DFT results

## Bi4MoWO12 (C2)
HSE06 results
remark: doubtful: it includes the strain energy of another functional's geometry
ΔH_mix relative to Bi2WO6 (Aea2) and Bi2MoO6 (Aea2): 2.081 meV per atom